Simulation summary

When Ca₂BiI (space group No. 187) is calculated with r2SCAN+rVV10, the average volume per atom is 35.4 Å³/atom.
When PaV44 (space group I4/mmm) is calculated with DFT-r2SCAN, the average volume per atom is 13.4 Å³/atom.
We ran DFT-r2SCAN on CuGa₃P₂Se₂ (space group No. 115) and found that its average volume per atom is 21.0 Å³/atom.
When SrPbS₂ (space group No. 166) is calculated with r2SCAN+rVV10, the average volume per atom is 26.9 Å³/atom.